Calculated properties

- rhombohedral PbHgO2 in R-3m: DFT (r2SCAN) energy separation between the CBM and the opposite-spin conduction band edge 0.00 eV, CB to CB+1 separation ΔE at the CBM k-point 2.10 eV, smallest energy separation to the next band among states near the valence band maximum 1.56 eV, smallest principal effective mass of holes 1.04 m0, effective hole mass mh* along the direction of largest mass 1.46 m0, abs(Ev↑ − Ev↓) 0.00 eV
- triclinic Li10SiP2S12 in P1: a calculation of effective masses (r2SCAN on HSE06's structure, without spin-orbit coupling) energy separation between the CBM and the opposite-spin conduction band edge 0.00 eV, CB to CB+1 separation ΔE at the CBM k-point 0.51 eV, smallest energy separation to the next band among states near the valence band maximum 0.00 eV, smallest principal effective mass of holes 8.37 m0, effective hole mass mh* along the direction of largest mass 19.76 m0, abs(Ev↑ − Ev↓) 0.00 eV
- chalcopyrite cadmium germanium phosphide in I-42d: DFT (r2SCAN) energy separation between the CBM and the opposite-spin conduction band edge 0.00 eV, CB to CB+1 separation ΔE at the CBM k-point 0.49 eV, smallest energy separation to the next band among states near the valence band maximum 0.15 eV, smallest principal effective mass of holes 0.22 m0, effective hole mass mh* along the direction of largest mass 0.47 m0, abs(Ev↑ − Ev↓) 0.00 eV
- PbGa2O5 in Cmcm: a calculation of effective masses (r2SCAN on HSE06's structure, without spin-orbit coupling) energy separation between the CBM and the opposite-spin conduction band edge 0.00 eV, CB to CB+1 separation ΔE at the CBM k-point 1.90 eV, smallest energy separation to the next band among states near the valence band maximum 0.00 eV, smallest principal effective mass of holes 0.63 m0, effective hole mass mh* along the direction of largest mass 6.05 m0, abs(Ev↑ − Ev↓) 0.00 eV
- cubic cesium silver bismuth chloride: DFT (r2SCAN) energy separation between the CBM and the opposite-spin conduction band edge 0.00 eV, CB to CB+1 separation ΔE at the CBM k-point 1.95 eV, smallest energy separation to the next band among states near the valence band maximum 0.63 eV, smallest principal effective mass of holes 0.46 m0, effective hole mass mh* along the direction of largest mass 0.46 m0, abs(Ev↑ − Ev↓) 0.00 eV
- hexagonal HgP2 in P63/mmc: DFT (r2SCAN) energy separation between the CBM and the opposite-spin conduction band edge 0.00 eV, CB to CB+1 separation ΔE at the CBM k-point 0.88 eV, smallest energy separation to the next band among states near the valence band maximum 0.55 eV, smallest principal effective mass of holes 0.16 m0, effective hole mass mh* along the direction of largest mass 0.31 m0, abs(Ev↑ − Ev↓) 0.00 eV
- tetragonal CaAl2SiN4 in I-42m: a calculation of effective masses (r2SCAN on HSE06's structure, without spin-orbit coupling) energy separation between the CBM and the opposite-spin conduction band edge 0.00 eV, CB to CB+1 separation ΔE at the CBM k-point 0.40 eV, smallest energy separation to the next band among states near the valence band maximum 0.29 eV, smallest principal effective mass of holes 2.52 m0, effective hole mass mh* along the direction of largest mass 2.55 m0, abs(Ev↑ − Ev↓) 0.00 eV
- orthorhombic LaPS in Pnma: a calculation of effective masses (r2SCAN on HSE06's structure, without spin-orbit coupling) energy separation between the CBM and the opposite-spin conduction band edge 0.00 eV, CB to CB+1 separation ΔE at the CBM k-point 0.63 eV, smallest energy separation to the next band among states near the valence band maximum 0.00 eV, smallest principal effective mass of holes 1.28 m0, effective hole mass mh* along the direction of largest mass 11.73 m0, abs(Ev↑ − Ev↓) 0.00 eV
- monoclinic Bi2In4S9 in P21/m: a calculation of effective masses (r2SCAN on HSE06+D3's structure, without spin-orbit coupling) energy separation between the CBM and the opposite-spin conduction band edge 0.00 eV, CB to CB+1 separation ΔE at the CBM k-point 0.22 eV, smallest energy separation to the next band among states near the valence band maximum 0.01 eV, smallest principal effective mass of holes 0.93 m0, effective hole mass mh* along the direction of largest mass 5.60 m0, abs(Ev↑ − Ev↓) 0.00 eV
- orthorhombic Mg2GaAsN4 in Pmn21: a calculation of effective masses (r2SCAN on HSE06's structure, without spin-orbit coupling) energy separation between the CBM and the opposite-spin conduction band edge 0.00 eV, CB to CB+1 separation ΔE at the CBM k-point 1.86 eV, smallest energy separation to the next band among states near the valence band maximum 0.04 eV, smallest principal effective mass of holes 0.69 m0, abs(Ev↑ − Ev↓) 0.00 eV, splitting between the top two valence bands at the VBM 0.09 eV
- monoclinic HgCd2S3 in Cc: a calculation of effective masses (r2SCAN on HSE06's structure, without spin-orbit coupling) energy separation between the CBM and the opposite-spin conduction band edge 0.00 eV, CB to CB+1 separation ΔE at the CBM k-point 1.83 eV, smallest energy separation to the next band among states near the valence band maximum 0.00 eV, smallest principal effective mass of holes 0.76 m0, effective hole mass mh* along the direction of largest mass 0.90 m0, abs(Ev↑ − Ev↓) 0.00 eV
- orthorhombic Ag2BeSiO4 in Pca21: a calculation of effective masses (r2SCAN on HSE06's structure, without spin-orbit coupling) energy separation between the CBM and the opposite-spin conduction band edge 0.00 eV, CB to CB+1 separation ΔE at the CBM k-point 1.17 eV, smallest energy separation to the next band among states near the valence band maximum 0.00 eV, smallest principal effective mass of holes 2.29 m0, effective hole mass mh* along the direction of largest mass 4.12 m0, abs(Ev↑ − Ev↓) 0.00 eV
- CdGeN2 in Pna21: a calculation of effective masses (r2SCAN on HSE06's structure, without spin-orbit coupling) energy separation between the CBM and the opposite-spin conduction band edge 0.00 eV, CB to CB+1 separation ΔE at the CBM k-point 3.03 eV, smallest energy separation to the next band among states near the valence band maximum 0.00 eV, smallest principal effective mass of holes 0.80 m0, effective hole mass mh* along the direction of largest mass 3.91 m0, abs(Ev↑ − Ev↓) 0.00 eV
- Ca2PN3 in Cmce: a calculation of effective masses (r2SCAN on HSE06's structure, without spin-orbit coupling) energy separation between the CBM and the opposite-spin conduction band edge 0.00 eV, CB to CB+1 separation ΔE at the CBM k-point 0.21 eV, smallest energy separation to the next band among states near the valence band maximum 0.03 eV, smallest principal effective mass of holes 0.42 m0, effective hole mass mh* along the direction of largest mass 9.98 m0, abs(Ev↑ − Ev↓) 0.00 eV
- beta-tin tetraborate: a calculation of effective masses (r2SCAN on HSE06's structure, without spin-orbit coupling) energy separation between the CBM and the opposite-spin conduction band edge 0.00 eV, CB to CB+1 separation ΔE at the CBM k-point 1.08 eV, smallest energy separation to the next band among states near the valence band maximum 0.15 eV, smallest principal effective mass of holes 1.57 m0, effective hole mass mh* along the direction of largest mass 2.02 m0, abs(Ev↑ − Ev↓) 0.00 eV
- Zn3Al2Se6 in C2: a calculation of effective masses (r2SCAN on HSE06's structure, without spin-orbit coupling) energy separation between the CBM and the opposite-spin conduction band edge 0.00 eV, CB to CB+1 separation ΔE at the CBM k-point 0.88 eV, smallest energy separation to the next band among states near the valence band maximum 0.01 eV, smallest principal effective mass of holes 1.13 m0, effective hole mass mh* along the direction of largest mass 4.33 m0, abs(Ev↑ − Ev↓) 0.00 eV
- BaPt2S3 in P41212: a calculation of effective masses (r2SCAN on HSE06's structure, without spin-orbit coupling) energy separation between the CBM and the opposite-spin conduction band edge 0.00 eV, CB to CB+1 separation ΔE at the CBM k-point 0.40 eV, smallest energy separation to the next band among states near the valence band maximum 0.04 eV, smallest principal effective mass of holes 1.06 m0, effective hole mass mh* along the direction of largest mass 1.55 m0, abs(Ev↑ − Ev↓) 0.00 eV
- orthorhombic Ca2InPN4 in Pmn21: a calculation of effective masses (r2SCAN on HSE06's structure, without spin-orbit coupling) energy separation between the CBM and the opposite-spin conduction band edge 0.00 eV, CB to CB+1 separation ΔE at the CBM k-point 1.45 eV, smallest energy separation to the next band among states near the valence band maximum 0.01 eV, smallest principal effective mass of holes 1.71 m0, effective hole mass mh* along the direction of largest mass 10.88 m0, abs(Ev↑ − Ev↓) 0.00 eV
- Rb2AgBiCl6 in Fm-3m: DFT (r2SCAN) energy separation between the CBM and the opposite-spin conduction band edge 0.00 eV, CB to CB+1 separation ΔE at the CBM k-point 1.99 eV, smallest energy separation to the next band among states near the valence band maximum 0.65 eV, smallest principal effective mass of holes 0.45 m0, effective hole mass mh* along the direction of largest mass 0.45 m0, abs(Ev↑ − Ev↓) 0.00 eV
- monoclinic Bi4GeS7 in C2/m: DFT (r2SCAN) energy separation between the CBM and the opposite-spin conduction band edge 0.00 eV, CB to CB+1 separation ΔE at the CBM k-point 0.27 eV, smallest energy separation to the next band among states near the valence band maximum 0.67 eV, smallest principal effective mass of holes 0.48 m0, effective hole mass mh* along the direction of largest mass 1.42 m0, abs(Ev↑ − Ev↓) 0.00 eV